DFT results

Ga3NPAs (space group P3m1, no. 156) by rev-vdW-DF2 → density of states within about 0.2 eV of the Fermi energy 0.091 states/eV per atom
Ag4TiTe4 (space group I-42m, no. 121), -1.5% (110) biaxial strain by HISS+SOC → computed direct band gap 1.959 eV, ΔE vs. the undeformed cell 2.734 meV/atom, mean in-plane stress (negative in compression) -1.002 GPa
Sc2AlN3 (space group P2/m, no. 10) by DFT-r2SCAN → polycrystalline shear wave velocity 6.350 km/s, Debye characteristic temperature from elastic data 952.8 K
TiCoPtGa (space group I-4m2) by MACE-MPA-0 (machine-learned potential) → formation energy per atom -0.67 eV per atom